one zirconium atom substituting for nickel in the uppermost plane of the nickel-terminated (100) face of delta-Ni2Si, axes b < a < c; rev-vdW-DF2 (remark: this method missed its lab check on pure metals); segregation energy E_seg with respect to the same type of site at a depth of 4.4 Å (negative if this site is favoured) -0.69 eV
substitutional F at a top-layer Al site of the Al-terminated NiAl(100) surface; RPBE on rescaled rev-vdW-DF2 geometries (remark: the same calculation in rev-vdW-DF2 missed its lab check on pure metals; metastable, as the impurity lies over 1 eV lower away from the site); segregation energy E_seg with respect to the same type of site at a depth of 5.7 Å (negative if this site is favoured) -1.87 eV